DFT results

CrB-type scandium monosilicide, -2% uniaxial strain along [010] by DFT-LDA => density of states within about 0.2 eV of the Fermi level 0.506 states/eV per atom, mean Fermi velocity 4.351 10⁵ m/s, energy relative to the unstrained cell 5.754 meV/atom, uniaxial stress, positive in tension -5.490 GPa
LiSrZnF6 (P312), -0.75% biaxial strain in the (0001) plane by WC => density of states within about 0.2 eV of the Fermi level 1.050 states/eV per atom, energy relative to the unstrained cell 0.413 meV/atom, mean in-plane stress, positive in tension -0.594 GPa
D022 TaAl3 (I4/mmm), +2% biaxial strain in the (001) plane by SCAN => density of states within about 0.2 eV of the Fermi level 0.157 states/eV per atom, mean Fermi velocity 3.200 10⁵ m/s, energy relative to the unstrained cell 12.48 meV/atom, mean in-plane stress, positive in tension 6.113 GPa
Zr2MoAu (P4/mmm) by r2SCAN+SOC => density of states within about 0.2 eV of the Fermi level 0.755 states/eV per atom, mean Fermi velocity 3.866 10⁵ m/s
Au$_2$CuSbSe$_4$ (I$\bar{4}$2m, #121), at 1 GPa by r2SCAN meta-GGA => density of states within about 0.2 eV of the Fermi level 0.410 states/eV per atom
CuZn2WAs4 (I-42m) by DFT (PBEsol) => density of states within about 0.2 eV of the Fermi level 0.508 states/eV per atom, shear modulus (Hill average) 4.03 GPa, Young's modulus (Hill average) 11.86 GPa, elastic constant C11 80.40 GPa, elastic constant C12 71.85 GPa, elastic constant C13 64.57 GPa
A15 vanadium-gallium (Pm$\bar{3}$n, #223), on the lattice of V3Al by WC => density of states within about 0.2 eV of the Fermi level 1.850 states/eV per atom
Mo$_3$Rh (P6$_3$/mmc, #194), on the lattice of Ru3Rh by r2SCAN+SOC => density of states within about 0.2 eV of the Fermi level 1.122 states/eV per atom
PtPdNi$_2$Si$_2$ (P4mm, #99), -0.8% uniaxial strain along [001] by DFT (PBEsol) => density of states within about 0.2 eV of the Fermi level 0.151 states/eV per atom, Drude plasma energy (mean over directions) 3.601 eV, Drude plasma energy (in the basal plane) 3.760 eV, Drude plasma energy (along c) 3.260 eV, resistivity times mean free path, ρλ (mean over directions) 27.29 10⁻¹⁶ Ω m², resistivity times mean free path, ρλ (in the basal plane) 24.82 10⁻¹⁶ Ω m²
BaRhZn$_2$ (R$\bar{3}$m, #166) by r2SCAN meta-GGA => density of states within about 0.2 eV of the Fermi level 0.506 states/eV per atom, Drude plasma energy (mean over directions) 4.216 eV, Drude plasma energy (in the basal plane) 4.948 eV, Drude plasma energy (along c) 2.090 eV, resistivity times mean free path, ρλ (mean over directions) 17.27 10⁻¹⁶ Ω m², resistivity times mean free path, ρλ (in the basal plane) 12.89 10⁻¹⁶ Ω m²
cubic Ba2IrZnO6 (Fm-3m, cubic), P = 3 GPa by DFT (PBEsol) (remark: not the ground state; doubtful: two programs disagree under PBEsol) => density of states within about 0.2 eV of the Fermi level 0.400 states/eV per atom, largest spin moment on one atom 1.068 μB
Zr$_2$Ag$_3$ (I4/mmm, #139) by HISS => density of states within about 0.2 eV of the Fermi level 0.734 states/eV per atom
Mg$_2$Cu$_3$As (R$\bar{3}$m, #166) by DFT-LDA => density of states within about 0.2 eV of the Fermi level 0.268 states/eV per atom
NbMoS3Se (P3m1), +1.5% uniaxial strain along [11-20] by GFN1-xTB (tight binding) (remark: doubtful: it relaxed to a cell whose proportions differ from the given one's by over 8%) => density of states within about 0.2 eV of the Fermi level 0.796 states/eV per atom, energy relative to the unstrained cell 1.452 meV/atom, uniaxial stress, positive in tension 1.667 GPa
BaPdO$_3$ (Pm$\bar{3}$m, #221) by WC => density of states within about 0.2 eV of the Fermi level 1.135 states/eV per atom, energy relative to the P63mc structure 138.0 meV/atom
SrYSi (I4/mmm, #139), on the lattice of SrYGa by BEEF-vdW => density of states within about 0.2 eV of the Fermi level 0.794 states/eV per atom